Crystal  Symmetry  Theory  Formation energy [eV per atom]
MgCdSSe  Pmc2₁, no. 26  DFT (PBEsol)  -1.0